{"compound": "Al(CH3CH(CH2)CH3)2 → Al(CH3CH(CH2)CH3) + CH3CH(CH2)CH3 (all species adsorbed, RuAl(110), Al/Ru termination)", "method": "RPBE//rev-vdW-DF2", "activation energy (Ea) relative to the adsorbed reactant state [eV]": 0.14}
{"compound": "one added water molecule (whole or as two hydroxyls) in amorphous Ga-Zn oxide (Ga:Zn = 5:1)", "system": "at a site beside a void where it rests at charge 0 as a whole molecule, with O bonded to Ga at 1.96 Å", "method": "DD-PBE0", "remark": "a learned potential made the glass; not checked against measurements, and a related check on crystals missed; one site in one model", "ΔE(molecule → 2 OH) [eV]": 0.28}